Simulation summary

## the gas-phase reaction InCl2(NiPr2) → InCl2 + NiPr2
PBE0-D3(BJ) results
In-N internuclear distance to the outgoing ligand in the undissociated reactant: 2.004 Å
total Wiberg-Mayer bond order to the leaving ligand: 0.94
relaxed force constant of the bond that breaks: 262 N/m
q_Bader(LG), reactant (LG = leaving group): -0.41 e
De (frozen fragment geometries): 245 kJ mol⁻¹

## gas-phase reaction InCl2(NEtMe) → InCl2 + NEtMe
PBE0-D3(BJ) results
In-N internuclear distance to the outgoing ligand in the undissociated reactant: 1.989 Å
total Wiberg-Mayer bond order to the leaving ligand: 0.95
relaxed force constant of the bond that breaks: 325 N/m
q_Bader(LG), reactant (LG = leaving group): -0.44 e
De (frozen fragment geometries): 230 kJ mol⁻¹

## the gas-phase reaction InMe3(NMe3) → InMe3 + NMe3
PBE0-D3(BJ) results
In-N internuclear distance to the outgoing ligand in the undissociated reactant: 2.434 Å
total Wiberg-Mayer bond order to the leaving ligand: 0.30
relaxed force constant of the bond that breaks: 57 N/m
q_Bader(LG), reactant (LG = leaving group): 0.09 e
De (frozen fragment geometries): 93 kJ mol⁻¹